* LaBiSnS5 (space group P21/m): r2SCAN+rVV10 volume 23.6 A^3/atom
* Ru₃TiO₈ (space group Immm, orthorhombic): r2SCAN modulus of elasticity in shear 102 GPa, Young's modulus of elasticity 269 GPa
* GeV₂S₅ (space group P4̄m2, tetragonal): r2SCAN+rVV10 crystallographic density D_x 3.70 g/cc, energy above the convex hull of competing phases 25 meV atom⁻¹
* NbGaCoS₄ (space group Pm, monoclinic): r2SCAN+rVV10 volume 18.0 A^3/atom